DFT results

compound; space group; case; method; average volume per atom [Å3/atom]
ErCoIr4; Cmmm, no. 65; at 10 GPa; PET-OMat-S (machine-learned potential); 15.8